alpha-Ga2O3 (R-3c); r2SCAN, under hydrostatic pressure; bulk modulus B under hydrostatic conditions 234.1 GPa
MnP-type FeP; r2SCAN, under hydrostatic pressure; bulk modulus B under hydrostatic conditions 166 GPa